Calculations on Hf2S2TeSe [#156] (1:1 superlattice) with PBE+D3(BJ) yield a bulk modulus K of 35 GPa.
Calculations on CdMg3Se4 [#8] with TPSS yield a mean atomic volume of 27.5 Å^3/atom.
With PBE+D3(BJ), we obtain for WS2 [#194] a C44 of 21.89 GPa and a Poisson's ratio (Voigt–Reuss–Hill average) of 0.200.
With MS2, we obtain for a free-standing 2D crystal of Sb2SeTe2 (double layer, interlayer rotation 180°, Te at the Se top site) (remark: doubtful) an E_vac − E_VBM of 5.40 eV.
Calculations on BaLaSi4 [#191] with PBEsol yield an average DOS within approximately ±0.4 eV of the Fermi level of 0.574 states/eV per atom.
With r2SCAN+D3(BJ), we obtain for Mg3In3Si2 [Pm] (remark: doubtful: it includes the strain energy of another functional's geometry) a formation energy of 0.09 eV/atom.
With MACE-MPA-0 (machine-learned potential), we obtain for HfZr3C2N2 [#65] (1:1 superlattice) a mean atomic volume of 12.4 Å^3/atom.
With HSE06, we obtain for a free-standing 2D crystal of MoTe2 (two stacked monolayers, same orientation, tellurium over hollow sites) a calculated smallest valence-to-conduction band gap at the same k-point of 1.540 eV.
Calculations on Zr2Sn2S4SeTe3 [#8] (1:1 superlattice) with SevenNet-0 (machine-learned potential) yield a Debye temperature from elastic wave velocities of 149.4 K.
Calculations on a free-standing 2D crystal of MnS2 (bilayer, parallel stacking, S over Mn) with PBE+D3(BJ) yield an average DOS within approximately ±0.2 eV of the Fermi level of 0.348 states/eV per atom, a spin polarization around the Fermi energy of -14.84 %, a largest single-site spin moment (m_max) of 2.654 Bohr magnetons and an interlayer binding energy of the bilayer of 0.338 J/m2.
With rev-vdW-DF2, we obtain for Mo2SSe2Te [Pm] a formation energy of -0.64 eV/atom.
With PBE, we obtain for PtPdSiGe [#7] (2:2 superlattice) a calculated density of 10.43 g/cm^3, a nearest-neighbor distance averaged over all atoms of 2.472 Å, a lattice constant a of 7.251 Å, a unit-cell parameter b of 6.188 Å, a c lattice constant of 5.712 Å and a lattice parameter β (conventional cell) of 90.02 deg.
Calculations on FeCoB2 [Pmn21] with PBE yield a mean atomic volume of 7.9 Å^3/atom.
Calculations on WCrN2 [#51] with PBE (remark: doubtful) yield a calculated density of 11.81 g/cm^3, a nearest-neighbor distance averaged over all atoms of 2.105 Å, a lattice constant a of 5.521 Å, a unit-cell parameter b of 2.797 Å, a c lattice constant of 4.804 Å and an average distance between Cr and its 6 nearest neighbours of 2.103 Å.
Calculations on a free-standing 2D crystal of PtTe2 (parallel bilayer, Te-on-Te stacking) with LDA yield an electron affinity of 4.49 eV.
Calculations on MnSTe [#10] with HSE06 yield a calculated bandgap energy of 0.00 eV.
With PBE+D3(BJ), we obtain for GeS2 [#72] an average electron effective mass of 0.62 m0.
Calculations on Ta2WCo [Fm-3m] with PET-OMat-S (machine-learned potential) yield a mean atomic volume of 15.8 Å^3/atom.
Calculations on MgZnSe2 [#26] (1:1 superlattice) with BLYP+D3 yield a formation energy of -1.14 eV/atom.
Calculations on ThAg2 [P6/mmm] with PBEsol yield a bulk modulus K of 98 GPa.
Calculations on Cu3TeSe [#25] (3:3 superlattice) with PBEsol yield a formation energy of -0.07 eV/atom.
Calculations on HfTiPd2Cd2Zn2 [#25] (1:1 superlattice) with PBE (remark: doubtful: the average over energy may be far from the value at the Fermi level itself, and can even change the other way) yield an average DOS within approximately ±0.4 eV of the Fermi level of 0.668 states/eV per atom.
Calculations on a free-standing 2D crystal of ScSbTe3 (double layer, interlayer rotation 180°, Te at the Sb top site) with HSE06 (remark: doubtful: the step to a band edge, which was taken from another method's bands, may not hold here) yield an electron affinity of 3.33 eV.
With revPBE, we obtain for TiRu2Al [#123] a calculated bandgap energy of 0.00 eV.
With MS2, we obtain for CuAu-ordered GaInP2 [P-4m2] a formation energy of -0.31 eV/atom.
With PBEsol, we obtain for YAlN2 [#156] a mean high-frequency relative permittivity of 6.255.
With HSE06, we obtain for a free-standing 2D crystal of BiSbSeTe2 (double layer, interlayer rotation 180°, Te at the Se top site) (remark: doubtful) an E_vac − E_VBM of 4.99 eV.
With PBE+D3(BJ), we obtain for a free-standing 2D crystal of GaTe (two stacked monolayers, same orientation, tellurium over hollow sites) a lattice constant a of 4.078 Å, a nearest-neighbor distance averaged over all atoms of 2.561 Å, a height difference Δz between the highest and lowest atoms of 13.29 Å and a center-to-center interlayer distance of 8.285 Å.
Calculations on LiAg2Ge [Fm-3m] with LAK yield an average DOS within approximately ±0.4 eV of the Fermi level of 0.230 states/eV per atom.
With WC, we obtain for SnPb3Se4 [R3m] a calculated bandgap energy of 0.00 eV.
With PBEsol, we obtain for AgTaO3 [R-3c] an average electron effective mass of 0.45 m0.
Calculations on CuAu-I GaAlAs2 with PBEsol yield a mean atomic volume of 22.8 Å^3/atom.